At the EAM (force field) level, TiWCu (space group P4/nmm) shows a Hill-averaged shear modulus G_H of 72.08 GPa, an aggregate Young's modulus Y (VRH) of 185.7 GPa, an elastic stiffness c11 of 225.1 GPa, an elastic stiffness c12 of 112.0 GPa, an elastic stiffness c13 of 114.7 GPa and an elastic stiffness c33 of 187.1 GPa. At the DFT (PBEsol) level, Si incorporated on the P sublattice in a sheet of RhPCl2 (1 of 9 replaced) (remark: doubtful) shows an electron work function of 6.5 eV. At the DFT (PBEsol) level, PdNi3GeSi3 (space group R3) shows a DOS within ~0.4 eV of E_F of 0.402 states/eV per atom. According to r2SCAN+D3(BJ), the Zr6AlAs2 (10-10) surface (space group P-62m, hexagonal) (film 6.3 angstroms in thickness) has a surface energy σ of 2.0 J/m². According to HSE06 hybrid DFT, Cu3In2GaSe6 (space group C2, monoclinic) has a computed largest energy gap near the Fermi level of 0.999 eV and a computed electronic gap between occupied and empty levels of 0.999 eV. At the r2SCAN meta-GGA level, W incorporated on the Ti sublattice in HfZr2TiN4 (space group P-6m2, hexagonal) (1 of 4 replaced) shows an a of 3.109 angstrom, a unit-cell parameter c of 10.82 angstrom, an average bond length at the dopant site (6 nearest neighbors) of 2.174 angstrom and a ΔV/V (per-atom volumes) of -0.013 %. According to HSE06 hybrid DFT, Cr incorporated on the W sublattice (4-fold site) in La2W3O12 (lanthanum(III) tungstate) (space group C2/c, monoclinic) (1 of 6 replaced) has an energy of substitution of 2.9 eV. According to PET-MAD-S 1.6 (machine-learned potential), the AgCu (1 0 0) surface (space group P4/nmm, tetragonal) (film 7.1 angstroms in thickness) has a surface energy σ of 1.4 J/m². At the PET-MAD-S 1.6 (machine-learned potential) level, Ga3Al2P4Sb (space group Cm) (remark: without LO-TO splitting) shows an ω_max(Γ) of 428 cm^-1. According to DFT (PBEsol), Rb5TlCl2Br4 (space group Cm) has an average volume per atom of 38 A^3/atom. At the r2SCAN meta-GGA level, Sn incorporated on the Zn sublattice in Y2ZnAl (space group Amm2, orthorhombic) (1 of 6 replaced) shows an energy of substitution of -1.0 eV. At the BEEF-vdW level, the (010) surface of NiAgSe3 (space group C2/m) (5.8 Å film) shows a DOS within ~0.2 eV of E_F of 0.337 states/eV per atom. According to DFT (PBEsol), NbPtGe (space group Pnma, orthorhombic) has an average volume per atom of 16 A^3/atom. According to HSEsol, the PdNiCu2 (11-20) surface (space group R-3m, rhombohedral) (film 6.5 angstroms in thickness) has a DOS within ~0.2 eV of E_F of 0.228 states/eV per atom, an electron spin polarization in an energy window around E_F of -7.13 % and a largest single-site spin moment (m_max) of 1.094 Bohr magnetons. At the DFT (PBEsol) level, the IrPt4Pd3 (1 0 0) surface (space group I4/mmm, tetragonal) (film 7.8 angstroms in thickness) shows a DOS within ~0.2 eV of E_F of 1.694 states/eV per atom. At the HSE06 hybrid DFT level, a neutral missing Sr atom in Sr2Ir4ZnSn3 (space group P-4m2, tetragonal) (calculated in a cell of 30 atoms) shows a DOS within ~0.4 eV of E_F of 0.316 states/eV per atom. According to PBEsol+D3, the (10-10) surface of InAl2P2As (space group P63mc) (10.4 Å film) (remark: doubtful: it includes the strain energy of another functional's geometry) has a surface energy σ of 0.8 J/m². At the r2SCAN meta-GGA level, Sn incorporated on the P sublattice in Sr2P2O7 (strontium pyrophosphate) (space group C2/m, monoclinic) (16.7% Sn doping) shows a computed largest energy gap near the Fermi level of 3.674 eV and a computed electronic gap between occupied and empty levels of 0.766 eV. At the optB86b-vdW level, Pd2Au2Ag3 (space group C2/m, monoclinic) shows a DOS within ~0.2 eV of E_F of 0.312 states/eV per atom. At the HSE06 hybrid DFT level, Sb substituting for Si (site 5 of 5) in VMo4Si10 (space group I4/mmm) (10% Sb) shows a DOS within ~0.4 eV of E_F of 0.097 states/eV per atom. According to HSE06 hybrid DFT, Ga incorporated on the Si sublattice in KLaSiSe4 (space group P21, monoclinic) (1 of 4 replaced) has a computed largest energy gap near the Fermi level of 2.396 eV and a computed electronic gap between occupied and empty levels of 0.000 eV. According to PET-OMat-S (machine-learned potential), KAlSeS (space group C2, monoclinic) has an average volume per atom of 30 A^3/atom. At the PBEsol+DMFT level, the FeCo3Ge (0 1 0) surface (space group Cmcm, orthorhombic) (film 14.1 angstroms in thickness) shows a maximum long-time d-shell magnetic moment in the paramagnetic phase of 2.453 Bohr magnetons and a maximum short-time (τ = 0) d-shell moment of 2.683 Bohr magnetons. At the SOGGA level, In4Ga2Te3Se3 (space group Cm, monoclinic) shows a harmonic mean of the directional hole effective masses of 0.227 mₑ. According to MS-PBEl, a neutral missing B atom (site 4 of 8) in B8PAs6Sb (space group Cm, monoclinic) (32-site supercell, all Δμ = 0 relative to the elemental phases) (remark: doubtful: it includes the strain energy of another functional's geometry) has a formation energy E_f of 1.4 eV. At the r2SCAN+rVV10 level, the RbTiSe2 (0 0 1) surface (space group C2/c, monoclinic) (film 11.0 angstroms in thickness) (remark: doubtful: it includes the strain energy of another functional's geometry) shows a surface energy σ of 0.7 J/m². According to r2SCAN meta-GGA, the Pd5Au4Ag2 (1 0 0) surface (space group P-1, triclinic) (film 4.8 angstroms in thickness) has an average nearest-neighbor distance ⟨d_NN⟩ of 2.648 angstrom, a separation of the film's two opposite outermost atomic planes of 3.963 angstrom and a shortest interatomic distance d_min of 2.632 angstrom. According to r2SCAN meta-GGA, a neutral native Mg interstitial in MgZr6Bi2 (space group P31m, trigonal) (calculated in a cell of 27 atoms) has a DOS within ~0.4 eV of E_F of 0.710 states/eV per atom. At the r2SCAN meta-GGA level, a neutral missing Pd atom in Ba2PdSe (space group R-3m, rhombohedral) (28-site supercell, all Δμ = 0 relative to the elemental phases) shows a formation energy E_f of 0.6 eV. According to DFT (PBEsol), Ca2Ge3O8 (space group C2/m, monoclinic) has a computed VBM–CBM gap of 3.2 eV. According to HSE06+D3, a two-dimensional (2D) nanosheet of SnZrBr6 (space group C2/m, monoclinic) (2-layer stack) has a computed min. direct gap of 2.687 eV. According to HSE06+D3(BJ), neutral antisite Te on the S sublattice (site 3 of 4) in Pt5S4Se3Te3 (space group P3m1, trigonal) (45-site supercell, all Δμ = 0 relative to the elemental phases) (remark: doubtful: it includes the strain energy of another functional's geometry) has a formation energy E_f of -0.5 eV.